DFT results

At the TASK level, Cl interstitial near the amorphous SiO$_2$/amorphous InGaZnO$_4$ interface (0.1 Å into the amorphous InGaZnO4 from interface 2, bonded to 1 O at charge +1, bonded to 1 In + 1 Si at charge -1) (remark: one site in one model; the glass itself may hold the carrier; the same calculation in HSE06 missed its lab check) shows an E(+1/-1) − E$_V$, with E$_V$ of amorphous InGaZnO$_4$ of 0.44 eV.
According to DFT-HSE06, defect complex of C_O and H near the interface of amorphous Al$_2$O$_3$ on amorphous InGaZnO$_4$ (1.2 Å into the amorphous InGaZnO4 from interface 1) (remark: one site in one model; one charge is only metastable; the glass itself may hold the carrier; the passivant doesn't stay bonded at the defect; includes a wider rearrangement of the stack; this method missed its lab check) has an E(+3/+2) − E$_V$, with E$_V$ of amorphous InGaZnO$_4$ of 3.38 eV.
At the DFT-HSE06 level, defect complex of C_O and F near the interface of amorphous HfO$_2$ on amorphous InGaZnO$_4$ (3.1 Å into the amorphous InGaZnO4 from interface 1) (remark: one site in one model; one charge is only metastable; includes a wider rearrangement of the stack; an unsure charge correction; this method missed its lab check) shows an E(+5/+3) − E$_V$, with E$_V$ of amorphous InGaZnO$_4$ of 3.87 eV.